DFT results

ScCu2InO4 in P-3m1, neutral Cu-on-In antisite, under -1% of biaxial strain in the (0001) plane, 32-atom cell / PBEsol / M$_{tot}$ per cell 2 μ_B / maximum site-projected spin moment 0.766 μ_B
ScAl$_3$O$_6$ in Cm, monoclinic, neutral Al vacancy (site 2 of 3), supercell of 30 atoms / PBEsol / M$_{tot}$ per cell 3 μ_B / maximum site-projected spin moment 0.505 μ_B
Au$_3$AgIn in P3m1, trigonal, (11$\bar{2}$0) face, 9.2 Å thick film / PBEsol (remark: doubtful: the k-mesh, or the interpolation on it, may be too coarse) / mean density of states in a window of roughly ±0.2 eV centred on E$_F$ 0.371 states/eV per atom
WIr3O8 in Cmmm, neutral O vacancy (site 3 of 3), 24-atom cell / PBE / average displacement of first-nearest-neighbor atoms away from the defect site -0.103 angstrom / maximum atomic displacement in the host lattice 0.128 angstrom
SrMgSeTe in R3m, (11-20) surface, 8.7 Å film / vdW-DF-cx / conduction band minimum below the vacuum level 2.9 eV
W$_2$MoSi$_6$ in Fmmm, orthorhombic, (100) face, 4.6 Å thick film / r2SCAN / work function φ 4.6 eV
ordered MgS$_{0.5}$Se$_{0.25}$Te$_{0.25}$ in P3m1, trigonal, (11$\bar{2}$0) face, 8.4 Å thick film / PBE (remark: doubtful: it includes the strain energy of another functional's geometry) / surface formation energy 0.4 J/m²
aluminum in Fm$\bar{3}$m, cubic / r2SCAN / B$_0$ 92 GPa [measured: bulk modulus 75 GPa (adiabatic)]
Ba$_2$SrTi$_3$O$_9$ in Amm2, orthorhombic, N-on-O substitution (site 3 of 5), 5.56% N doping / PBEsol / a-axis length 3.953 angstrom / b-axis length 16.92 angstrom / c lattice constant 5.660 angstrom / ⟨d⟩ from the doped site to its 2 NNs 1.994 angstrom / volumetric strain based on volume per atom 0.958 %
WCo in P$\bar{6}$m2, hexagonal, (11$\bar{2}$0) face, 4.0 Å thick film / r2SCAN (remark: doubtful) / work function φ 4.2 eV
CdIn in Cmmm, orthorhombic / PBE / a-axis length 4.451 angstrom / b-axis length 14.08 angstrom / c lattice constant 4.785 angstrom / density 7.552 g/cm³ / average distance from each atom to its closest neighbor 3.212 angstrom / shortest interatomic distance 3.183 angstrom
NbMoSe$_4$ in P$\bar{6}$m2, hexagonal, neutral Mo vacancy, supercell size: 24 atoms, reference: pure elements / SCAN (remark: doubtful: it includes the strain energy of another functional's geometry) / E$_{form}$ 5.1 eV
bismuth bromide in P$\bar{3}$1m, trigonal, two-dimensional structure, 2 monolayers / rSCAN / CBM effective mass 0.49 mₑ
Ta$_3$C$_2$Si in P6$_3$/mmc, hexagonal / PBEsol / mean density of states in a window of roughly ±0.4 eV centred on E$_F$ 0.439 states/eV per atom
NiAs-type chromium antimonide, (11$\bar{2}$0) face, 4.0 Å thick film / SevenNet-0 (machine-learned potential) / surface formation energy 0.7 J/m²
ordered Sr$_2$Mg$_{0.5}$Zn$_{0.5}$B$_2$O$_6$ in C2/m, monoclinic / PBE (remark: doubtful) / directionally averaged hole effective mass (harmonic mean) 1.329 mₑ
ordered Mg$_{0.6}$Zn$_{0.4}$O in C2/m, monoclinic / HSE06@PBE / calculated largest E$_g$ near the Fermi energy 4.433 eV / calculated HOMO-LUMO gap 4.433 eV
ordered Sr$_{0.5}$Ca$_{0.5}$CuSb in P$\bar{3}$m1, trigonal, (11$\bar{2}$0) face, 6.8 Å thick film / PBEsol / IP 4.0 eV
CaMg$_2$Bi$_2$ in P$\bar{3}$m1, trigonal, (0001) face, 15.2 Å thick film / PBEsol / calculated lowest direct bandgap 0.663 eV
ordered BiSbSe$_{1.5}$Te$_{1.5}$ in Cm, monoclinic / PET-OMat-S (machine-learned potential) / volume per atom 33 Å^3/atom
TaNb$_2$C$_3$ in I4/mmm, tetragonal, (001) face, 13.5 Å thick film / PBE / surface formation energy 1.4 J/m²
rocksalt barium sulfide in Fm$\bar{3}$m, cubic, (110) face, 6.8 Å thick film / PBEsol / average distance from each atom to its closest neighbor 3.102 angstrom / separation of the film's two opposite outermost atomic planes 4.314 angstrom / shortest interatomic distance 3.091 angstrom
calcium plumbate in Pbam, orthorhombic, (010) face, 9.7 Å thick film / r2SCAN / surface formation energy 1.2 J/m²
MoGeSi in I4mm, tetragonal, (110) face, 11.6 Å thick film / r2SCAN / surface formation energy 2.1 J/m²
TiSnSSe3 in Pm, sheet, 1 layer / PBE+D3(BJ) / formation energy -0.6 eV atom⁻¹
LiGa$_3$ in Pm$\bar{3}$m, cubic / r2SCAN / mean density of states in a window of roughly ±0.4 eV centred on E$_F$ 0.283 states/eV per atom
TiTaSi$_4$ in F222, orthorhombic / rSCAN (remark: doubtful: it includes the strain energy of another functional's geometry) / formation energy -0.5 eV atom⁻¹
CsKH2F4 in I422 / HSE06@PBE / calculated energy gap 8.7 eV
ordered Hf$_{0.5}$Zr$_{0.5}$Si in Pmn2$_1$, orthorhombic / PET-OMAD-S (machine-learned potential) / volume per atom 17 Å^3/atom
Co$_2$NiSi$_6$ in P$\bar{3}$m1, trigonal, Zn-on-Si substitution (next to 4 Co), 1 of 24 replaced / PBE / mean density of states in a window of roughly ±0.4 eV centred on E$_F$ 0.293 states/eV per atom
mackinawite (FeS) in P4/nmm, sheet, 1 layer / r²SCAN+rVV10 (remark: doubtful: it includes the strain energy of another functional's geometry) / formation energy -0.3 eV atom⁻¹
MgSnSb2 in R3m, Bi substituting for Sn, 1 in 7 / MS2 (remark: doubtful: it includes the strain energy of another functional's geometry) / substitution energy E$_{sub}$ 0.6 eV